Computed values

SiH3CH3 adsorbate on the Si termination of TiSi(210) (axis convention b < c < a); rev-vdW-DF2; ΔZPVE on adsorption 0.02 eV; net atoms-in-molecules (AIM) charge of the adsorbate -0.47 e; adsorbate-induced work function change, one adsorbate per 0.97 nm² -0.06 eV; highest harmonic vibrational frequency of the adsorbate 3014 cm-1